Computed values

| compound | space group | system | functional | remark | result | expt. |
|---|---|---|---|---|---|---|
| C20H16Br2 | P-1 | +1.6% biaxial strain in the (001) plane, other dimensions held | DFT (LDA) | - | calculated E$_{g}$ (direct) 3.361 eV | - |
| CsNa$_{2}$P | Fm$\bar{3}$m | - | PET-OMat-S (machine-learned potential) | without LO-TO splitting | ω$_{max}$(Γ) 139 cm-1 | - |
| Al$_{4}$Fe$_{3}$Mn$_{2}$ | P$\bar{3}$m1 | at 12 GPa | WC | - | magnetic moment per atom 0.6 μ_B/atom | - |
| RhCu2Al4 | C2/m | - | DFT (r2SCAN) | - | volume 14 Å^3/atom | - |
| PdV$_{4}$ | Fmmm | - | MEAM (force field) | without LO-TO splitting | ω$_{max}$(Γ) 264 cm-1 | - |
| Cd4ScAlO7 | P63/mmc | - | DFT (r2SCAN) | - | effective mass of electrons 0.24 m_0 | - |
| Pt5PbGe | P4/mmm | - | HISS | - | c$_{33}$ 294.5 GPa; c$_{44}$ 70.69 GPa; Poisson's ratio from the Hill-averaged bulk and shear moduli 0.343; polycrystalline P-wave velocity 4.124 km s⁻¹; aggregate shear-wave velocity V$_{S}$ 2.014 km s⁻¹; Debye temperature from elastic constants 264.4 K | - |
| AsCd$_{3}$Cl$_{3}$ | Pm | - | DFT (PBEsol) | - | harmonic mean of the directional hole effective masses 0.234 m_0; isotropic shear modulus μ (Hill approximation) 6.43 GPa; aggregate Young's modulus Y (VRH) 17.05 GPa; Poisson's ratio from the Hill-averaged bulk and shear moduli 0.326; polycrystalline P-wave velocity 2.527 km s⁻¹ | - |
| Cd$_{2}$Se$_{3}$Te$_{2}$Zn$_{3}$ | Cm | - | PET-OMAD-S+D3(BJ) (machine-learned potential) | - | ΔE$_{f}$ -0.4 eV atom⁻¹ | - |
| PdNi2 | P-3m1 | - | EAM (force field) | - | volume 12 Å^3/atom | - |
| CdCr$_{2}$GeO$_{6}$ | R3 | - | DFT (r2SCAN) | - | ΔE$_{f}$ -2.0 eV atom⁻¹ | - |
| Hf$_{2}$InN | R$\bar{3}$m | - | WC | doubtful | mean magnitude of the group velocity on the Fermi surface 4.469 10⁵ m/s | - |
| In$_{3}$Os | P4$_{2}$/mnm | - | DFT (PBEsol) | - | volume 22 Å^3/atom | - |
| AgAl$_{3}$InRu$_{2}$ | Amm2 | - | hybrid DFT (HSE06) | - | volume 15 Å^3/atom | - |
| Rb2TeO2F4 | I4/m | -2.25% uniaxial strain along [100] | hybrid DFT (HSE06) | doubtful: two programs disagree under PBEsol | volume 20 Å^3/atom | - |
| MnFeNi4Ga2 | P4/mmm | - | PBEsol+DMFT | - | maximum PM-phase persistent d-shell moment 3.507 Bohr magnetons; largest instantaneous d-electron local moment 3.665 Bohr magnetons | - |
| Mn$_{5}$Pt | Cmmm | - | MACE-MPA-0 (machine-learned potential) | - | Debye temperature from elastic constants 384.0 K | - |
| BiIn$_{2}$Se | R$\bar{3}$m | - | DFT (r2SCAN) | - | mass density 7.704 g/cm^3; average nearest-neighbour interatomic distance 3.007 Å; cell length a 4.240 Å; c lattice constant 21.50 Å; mean distance between the selenium site and the 6 closest atoms 2.980 Å | - |
| CoO$_{8}$Sr$_{4}$Ti | Cmmm | at 12 GPa | DFT (r2SCAN) | doubtful: the run may have ended in a false, metastable or unconverged electronic or spin state | cell length a 5.254 Å; cell length b 12.30 Å; c lattice constant 5.253 Å; shortest Co–X distance (X in the first shell) 1.817 Å; longest Co–X distance (X = first-shell neighbor) 1.928 Å | - |
| NbSe$_{2}$ | P6$_{3}$/mmc | +1.5% [1$\bar{1}$00] uniaxial strain | MVS | - | DOS near E$_{F}$ (about ±0.4 eV) 0.604 states/eV per atom | - |
| CuK$_{5}$O$_{2}$Te | P4/mmm | - | OFR2 | - | calculated E$_{g}$ (direct) 1.274 eV | - |
| C15 ZrFe2 | Fd-3m | -1.5% biaxial strain in the (001) plane | DFT (PBEsol) | - | DOS near E$_{F}$ (about ±0.2 eV) 0.951 states/eV per atom; spin polarization around the Fermi energy -17.28 %; highest spin moment of any atom 1.656 Bohr magnetons; strain energy E$_{s}$ 4.921 meV atom⁻¹; mean in-plane stress (negative in compression) -3.694 GPa | unstrained ZrFe2 (MgCu2 type, Fd-3m): ordered moment = 1.56 μB (for Fe) |
| C$_{5}$NbSi$_{2}$Ti$_{2}$ | P3m1 | - | WC | - | ΔE$_{f}$ 0.0 eV atom⁻¹ | - |
| Ga$_{2}$InSe$_{2}$Te | P3m1 | at 2 GPa | MACE-MPA-0+D3(BJ) (machine-learned potential) | - | volume 26 Å^3/atom | - |